Calculated properties

PBEsol on HSE06 geometries run on wurtzite gallium(III) nitride (P6_3mc, hexagonal), Mn–As defect pair (Mn_Ga–As_N), net charge +1, electron spin 3/2, roughly Cs local symmetry finished: combined contribution of all arsenic atoms to the net spin magnetisation = -0.07 electrons, combined contribution of all gallium atoms to the net spin magnetisation = 0.13 electrons, combined contribution of all manganese atoms to the net spin magnetisation = 2.73 electrons, combined contribution of all nitrogen atoms to the net spin magnetisation = 0.21 electrons